Computed values

## BiAu₂Dy₅ (space group I4/mcm, tetragonal)
r²SCAN results
states at the Fermi level per eV per atom of its element (Dy 5d): 0.91
states at the Fermi level per eV per atom of its element (Au 5d): 0.076
states at the Fermi level per eV per atom of its element (Bi 6s): 0.016
states at the Fermi level per eV per atom of its element (Bi 6p): 0.19

## Co5Al (space group C2/m)
r²SCAN results
states at the Fermi level per eV per atom of its element (Co 3d): 0.89
states at the Fermi level per eV per atom of its element (Al 3p): 0.22